According to RPBE, Cu self-diffusion in bulk fcc Cu (remark: the same calculation in r2SCAN missed its lab check) has a migration barrier of the Cu vacancy of 0.69 eV and a migration barrier of the Cu self-interstitial of 0.12 eV.
At the optB88-vdW//r²SCAN+rVV10 level, the reaction HfCl4 → HfCl3* + Cl* at a full inhibitor layer of butylamine (bound by BuNH2 → C4H10N* + ½ H2; 6.1 per nm²) on bare tungsten(110) (1.48 nm² cell) (remark: not checked against measurements; a higher saddle may lie on the way; from a constrained structure, not a true saddle; the top may be a constrained point on the way into the layer) shows an E$_{TS}$ − E(separated reactants) of 2.96 eV and an inhibitor-induced shift in transition-state energy (inhibited minus uninhibited surface, each at its best site) of 5.40 eV.
According to r2SCAN meta-GGA, a Ga atom (bonded to 4 O; 3.37 Å from the defect) at an O vacancy (charge +2; the missing O was bonded to 1 In, 1 Ga and 1 Zn; nearest metals In at 2.3 Å, Zn at 2.4 Å, Ga at 2.8 Å, In at 3.1 Å and Ga at 3.4 Å) in InGaZnO$_{4}$ (amorphous, low density, 5.24 g/cm³) (remark: such values missed their lab check; a learned potential made the glass) has a ⁷¹Ga NMR quadrupolar coupling parameter C_Q of 17.9 MHz and an EFG asymmetry parameter η of 0.43.
According to HSE06 on r²SCAN+rVV10 geometries, P21/c HfO$_{2}$ co-doped with 12.5% Y and 6.25% Si on the cation sublattice, charge-compensated by vacancies on 3.12% of O sites (stress-free, one quasi-random Hf26Y4Si2O62 cell) (remark: not checked against measurements; the polar phase is strongly distorted) has an offset of the highest occupied level from that of the polar Pca2_1 phase, aligned at the anions of 0.05 eV and a lowest unoccupied level relative to that of the polar Pca21 phase, aligned at the anions of -0.13 eV.